Calculated properties

With r2SCAN, we obtain for the (10-11) surface of La2PtSi3 (space group P6/mmm) a work function of 2.91 eV. With r2SCAN, we obtain for the (10-13) surface plane of Mn3Pt (space group P6_3/mmc) a work function of 4.21 eV. Calculations on the (11-20) surface of Li6CuGa2 (space group R-3m) with r2SCAN yield a work function of 2.97 eV. With r2SCAN, we obtain for the (0 0 1) surface plane of Ni2PdP (space group I-4) (treated as non-magnetic) a work function of 5.01 eV. Calculations on the (1 0 0) surface plane of LaNiGa (space group P2_1/c) (treated as non-magnetic) with r2SCAN yield a work function of 2.92 eV. With r2SCAN, we obtain for the (1 3 0) surface plane of GdCo2B6 (space group Immm) a work function of 3.97 eV. Calculations on the (105) surface of CaPt2In7 (space group I4/mmm) with r²SCAN+rVV10 yield a work function of 3.99 eV. With r2SCAN, we obtain for the (10-11) surface plane of YPt2B (space group P6_222) a work function of 3.11 eV. With r2SCAN, we obtain for the (211) surface of Co2AlSi (space group Fm-3m) a work function of 4.53 eV. With r2SCAN, we obtain for the (110) surface of VCo (space group Pm-3m) a work function of 4.39 eV. Calculations on the (1 0 0) surface plane of Y12Co5Bi (space group Immm) with r2SCAN yield a work function of 2.97 eV. With r2SCAN, we obtain for the (1 1 0) surface plane of Mn3Pt5 (space group Cmmm) a work function of 4.37 eV.